Simulation summary

| Crystal | Symmetry | System | expt. | Theory | Remark | Calculated smallest direct gap [eV] |
|---|---|---|---|---|---|---|
| FrLiHgSe2 | I-4m2 | (100) surface, 8.8 Å film | - | HSE | - | 2.255 |
| Cd3S2Se(10-10) surface | No. 186 | 3.6 Å thick layer | - | r²SCAN | - | 2.227 |
| CuGe2P3(100) surface | No. 44 | 7.6 Å thick layer | bulk CuGe2P3 (E1, F-43m): optical gap = 0.9 eV (powder, 300 K, diffuse reflection) | r²SCAN | doubtful: the gap is so narrow that the bands may be crossed or inverted | 0.028 |
| Al5NAs4(010) surface | No. 8 | 5.8 Å thick layer | - | HSE | - | 1.197 |
| SrPdTe(11-20) surface | No. 187 | 6.9 Å thick layer | - | r²SCAN | - | 0.750 |
| Hf2TiS5Se | No. 8 | nanosheet, number of layers: 3 | - | r2SCAN+D3(BJ) | - | 0.715 |
| K2Na2HgAs2 | No. 166 | - | - | HSE | - | 1.280 |
| SrAuP | I41md | (100) surface, 4.3 Å film | - | SG4 | - | 0.541 |